compound; case; method; remark; enthalpy relative to the Cmce phase [meV atom⁻¹]
rhombohedral As; optimized at 2 GPa from an initial R-3m cell; r²SCAN+rVV10; doubtful: it includes the strain energy of another functional's geometry; -36.23